First-principles data

With PBE, we obtain for the (001) surface of NaH (Fm-3m) (7.2 Å film) an electron affinity (EA) of 0.96 eV.

With PBEsol, we obtain for beta1-NiZn(110) (5.7 Å film) (remark: doubtful) a density of states within about 0.2 eV of the Fermi energy of 0.491 states/eV per atom.

With PBEsol, we obtain for orthorhombic CN$_3$Nb$_2$V$_2$(100) (#44) (4.3 Å film) a surface energy σ of 3.19 J/m2.

With PET-OMAD-S (machine-learned potential), we obtain for the (001) surface of zabuyelite (Li2CO3) (C2/c) (11.5 Å film) a surface energy σ of 0.20 J/m2.

With r2SCAN, we obtain for the (100) surface of HfO2 (C2/m) (6.3 Å film) an average nearest-neighbor distance of 1.962 Å, a film thickness (nucleus to nucleus) of 6.098 Å and a minimum interatomic distance of 1.866 Å.

With PBE+D3(BJ), we obtain for a free-standing 2D crystal of monoclinic Mo$_2$S$_3$Te (#8) (2 layers) a calculated lowest direct band-gap energy E$_{dir}$ of 1.212 eV.

With rev-vdW-DF2, we obtain for a free-standing 2D crystal of rhombohedral GeSb$_2$Se$_4$ (#160) (1 layer) an energy of cleavage of 0.39 J/m2.

Experimentally, the (110) surface of GaSb (F-43m) has an ionisation energy of 4.76 eV (single crystal, (110) face, photoelectric threshold). With PBE+D3, we obtain for the (110) surface of zinc-blende GaSb (F-43m) (13.2 Å film) a VBM depth below vacuum of 4.50 eV.

With LDA, we obtain for orthorhombic AsNb$_2$P(010) (#44) (6.8 Å film) a density of states within about 0.2 eV of the Fermi energy of 0.595 states/eV per atom.

With PET-OMAD-S (machine-learned potential), we obtain for a neutral vacancy on the titanium sublattice (VTi) in tetragonal NTi (#139) (under +3% of biaxial strain in the (001) plane, 32-atom cell, Ti-rich) a defect formation enthalpy ΔH$_f$ of 3.85 eV.

Calculations on rhombohedral B$_2$K$_2$O$_6$Zr (#166) with PBE yield an ε$_s$ of 10.1.

With r²SCAN+rVV10, we obtain for Sb substituting for W (next to 6 Se) in WMoSe2Te2 (P3m1) (16.7% Sb) (remark: doubtful) a total spin moment per cell of 0.176 μB and a largest on-site spin moment of 0.056 μB.

Calculations on P substituting for S in Li2S (Immm) (under +3.6% of biaxial strain in the (110) plane, 1 in 16) with PBE yield a unit-cell parameter a of 3.984 Å, a unit-cell edge length b of 4.177 Å, a c lattice constant of 5.907 Å, a mean distance between the dopant and its 8 nearest neighbours of 2.570 Å and a relative change in mean atomic volume of -0.286 %.

With r²SCAN+rVV10, we obtain for a sheet of Ge2SiP3 (Cm) (2 layers) a calculated bandgap of 1.05 eV.

With PBE0@PBE, we obtain for a neutral vacancy on the oxygen sublattice (VO) (3-fold site) in hexagonal AlInO$_3$ (#194) (30-atom cell) a calculated HOMO-LUMO energy gap ΔE$_{HL}$ of 2.228 eV.

Calculations on MgZnAl4O8 (F-43m) with MS2 (remark: doubtful: it includes the strain energy of another functional's geometry) yield a formation energy per atom of -2.85 eV per atom.

With PBEsol, we obtain for tetragonal BaCl$_4$Sr (#123) an average high-frequency dielectric constant of 3.037, a mean long-wavelength refractive index of 1.743 and a birefringence (n$_e$ − n$_o$) of 0.005.

With BLYP, we obtain for trigonal MoN$_2$Ti(10$\bar{1}$0) (#164) (9.8 Å film) a density of states within about 0.2 eV of the Fermi energy of 0.471 states/eV per atom.

Calculations on NbW2Si6 (C2/m) with PBE yield a formation energy per atom of -0.39 eV per atom.

With PBEsol, we obtain for monoclinic CdHgTe$_3$Zn(010) (#8) (6.9 Å film) (remark: doubtful: it includes the strain energy of another functional's geometry) a surface energy σ of 0.26 J/m2.

Calculations on a magnesium substitutional on aluminum (MgAl) (site 1 of 2) in monoclinic Al$_2$B$_2$GaN$_5$ (#8) (25% Mg) with PBEsol (remark: doubtful) yield a total spin moment per cell of 0.163 μB and a largest on-site spin moment of 0.054 μB.

Calculations on a titanium substitutional on indium (TiIn) in chalcopyrite CuInSe$_2$ (1 in 8) with PBE yield a total spin moment per cell of 0.926 μB and a largest on-site spin moment of 0.856 μB.

With PBEsol, we obtain for tetragonal As$_2$Fe$_2$Rb(101) (#139) (3.6 Å film) a density of states within about 0.2 eV of the Fermi energy of 0.634 states/eV per atom, a spin polarization near the Fermi level of -71.80 % and a largest on-site spin moment of 2.089 μB.

Calculations on a neutral tantalum-on-tungsten antisite (TaW) in orthorhombic Ta$_3$W$_2$ (#69) (35-atom cell) with r2SCAN yield a mean outward relaxation of the nearest neighbours around the defect of 0.013 Å and a maximum host-atom displacement of 0.036 Å.

Calculations on tetragonal Pb$_4$S$_3$SnTe$_2$(010) (#107) (9.3 Å film) with r2SCAN yield a VBM depth below vacuum of 4.10 eV.

With TPSS, we obtain for a free-standing 2D crystal of HfSe$_4$Zr a VBM depth below vacuum of 5.69 eV.

With PBEsol, we obtain for a film, in (101) orientation, of Al$_2$Cu (about 10 Å thick) a density of states within about 0.2 eV of the Fermi energy of 0.403 states/eV per atom.

With PBE+D3(BJ), we obtain for an iodine substitutional on selenium (ISe) (next to 3 Sn) in trigonal Se$_8$Sn$_3$Zr (#164) (6.25% I) (remark: doubtful) a total spin moment per cell of 0.258 μB and a largest on-site spin moment of 0.044 μB.

With LDA, we obtain for tetragonal AgInNaY(110) (#99) (10.3 Å film) (remark: doubtful: it includes the strain energy of another functional's geometry) a surface energy σ of 0.85 J/m2.

Calculations on zinc-blende GeSn(110) (8.8 Å film, hydrogen-capped) with PBE yield a VBM depth below vacuum of 4.55 eV.

With HSE06@PBE, we obtain for rhombohedral O$_6$STe (#148) a calculated maximum bandgap in the neighbourhood of the Fermi energy of 2.817 eV and a calculated HOMO-LUMO energy gap ΔE$_{HL}$ of 2.817 eV.

Calculations on tetragonal C$_2$TaV(110) (#123) (10.8 Å film) with PBEsol yield an E$_{vac}$ − E$_F$ of 3.95 eV.